DFT results

Task: estimate the HSE06 hybrid DFT result for Al2SSe2 (I4_1md).
Answer: volume 27.4 Å3/atom

Q: What does HSE12s give for a sheet of Ge2SeTe (+1.5% uniaxial strain along a shortest lattice vector) (remark: doubtful)?
A: The ionization energy is 4.44 eV.

Q: What does vdW-DF2 give for CoPb2 intermetallic (Fddd)?
A: The density of electronic states g(E) within roughly 0.4 eV on either side of the Fermi level is 0.909 states/eV per atom, the spin polarisation in the vicinity of the Fermi level is -1.53 % and the largest local spin magnetic moment μ_spin is 0.056 μB.

Task: estimate the PBE0 result for Bi2Sb4SeTe8 (P3m1) (+6.75% shear strain between [1-100] and [11-20]).
Answer: calculated lowest direct band-gap energy E_dir 0.848 eV